Calculated properties

## Cu2InFeSe4 (copper indium iron selenide) in I-42m
PBEsol+DMFT results
calculated band gap: 0.00 eV

## KZnSb in P-6m2
HSE results
calculated band gap: 1.11 eV

## MgCu4P2 (magnesium copper phosphide) in P4_2/mnm, (001) facet, t_film = 9.3 Å
vdW-DF-C09 results
calculated band gap: 0.00 eV

## RbAgHgSe2 (rubidium silver mercury selenide) in I-4m2
GGA-PBEsol results
remark: doubtful: the gap is so narrow that the bands may be crossed or inverted
calculated band gap: 0.05 eV

## BaCu2GaS4 (barium copper gallium sulfide) in I-42m, (100) facet, t_film = 15.8 Å
HSE results
calculated band gap: 0.00 eV

## RuB in P63/mmc, (10-10) surface, 7.4 Å film
HSE12s results
calculated band gap: 0.00 eV

## Li2MgTiO4 (lithium magnesium titanium oxide) in I-4m2
WC results
calculated band gap: 1.91 eV

## chalcopyrite MgSnSb2, (110) facet, t_film = 4.6 Å
GGA-PBEsol results
calculated band gap: 0.87 eV